* Ga dangling bond (backed by two As and one O) with an added Cl near the Al<sub>2</sub>O<sub>3</sub>/cation-terminated In<sub>0.5</sub>Ga<sub>0.5</sub>As(001) interface, In<sub>0.5</sub>Ga<sub>0.5</sub>As side of interface 2 with Al<sub>2</sub>O<sub>3</sub> (lower In<sub>0.5</sub>Ga<sub>0.5</sub>As(001) face, cation-terminated), distance 0.3 Å: HSE06 (remark: one site in one model) integrated spin density in charge state -2 0.00 μB, shortest bond length of the Cl atom, to Ga, charge state -2 2.389 Å, Q(Cl) from IAO analysis, charge state -2 -0.27 e
* amorphous gallium zinc oxide with an atomic Ga:Zn ratio of 5:1, Ga atom (with a share of the trapped electrons; neighbours O at 1.92, 1.95 and 2.04 Å; nearest metal Ga at 2.52 Å; 1.59 Å from the defect) at an O vacancy (charge 0; the missing O was bonded to 2 Ga and 1 Zn; nearest metals Ga at 1.2 Å, Ga at 1.6 Å, Zn at 2.5 Å, Ga at 3.1 Å and Ga at 3.3 Å): HSE06 on r2SCAN geometries (remark: such values missed their lab check; a learned potential made the glass) quadrupole interaction constant C_Q of the ⁷¹Ga nucleus -27.1 MHz, quadrupolar asymmetry parameter η<sub>Q</sub> 0.47